[DFT-PBEsol] InGaSbBi [R3m], (2+2) SL: density = 6.446 g/cm³, mean distance to the nearest neighbour = 2.751 Å, lattice constant a = 4.546 Å, lattice constant c = 44.49 Å, mean distance from In to its 4 nearest neighbours = 2.836 Å, mean distance from Ga to its 4 nearest neighbours = 2.735 Å
[DFT (r2SCAN)] SrBaHf2O6 (strontium barium hafnium oxide) [P4/mmm]: density = 7.965 g/cm³, mean distance to the nearest neighbour = 2.229 Å, lattice constant a = 4.134 Å, lattice constant c = 8.268 Å, mean distance from Hf to its 6 nearest neighbours = 2.067 Å
[DFT-PBEsol] hexagonal diamond elemental silicon [P63/mmc]: density = 2.319 g/cm³, mean distance to the nearest neighbour = 2.351 Å, lattice constant a = 3.830 Å, lattice constant c = 6.332 Å, mean distance from Si to its 4 nearest neighbours = 2.355 Å [experimental value: a = 3.8, c = 6.28 Å (δ, hP4, metastable, decompressed from β-Si); Si (phase not stated): density 2.33 g/cm³ (77 K)]
[DFT-PBEsol] BiFeO3 (bismuth iron oxide) [R3c] (remark: not the ground state): density = 9.023 g/cm³, mean distance to the nearest neighbour = 2.030 Å, lattice constant a = 5.459 Å, lattice constant c = 13.38 Å, mean distance from Fe to its 6 nearest neighbours = 1.964 Å [experimental value: density 8.31 g/cm³ (polycrystal, pycnometer), a = 5.56, c = 13.75 Å (rhombohedral perovskite, 298 K, X-ray diffraction)]